Computed values

orthorhombic HfMnP (Pnma, no. 62); LDA; self-consistent magnetic hardness κ in LDA 0.76; self-consistent bound on the energy product in LDA 52 kJ/m³; μ_0M (LDA) 0.51 T